DFT results

DFT (r2SCAN) run on YBiTeO6 (space group P-31c) finished: shortest Te–O distance = 1.94 Å, shortest Y–O distance = 2.26 Å, shortest Bi–O distance = 2.40 Å